At the B3LYP-D4/C-PCM with no outer waters level, aqueous-phase [Ni(C7H4O3)(H2O)4] (octahedral, triplet, ligand bound by 1 carboxyl O and 1 phenolic O; ligand, in any protonation state: salicylate) shows a bond length from Ni to the ligand's phenolic O of 1.973 Å, a bond length from Ni to the ligand's carboxyl O of 1.989 Å, a shortest bond length from Ni to water of 2.125 Å and a longest bond length from Ni to water of 2.143 Å.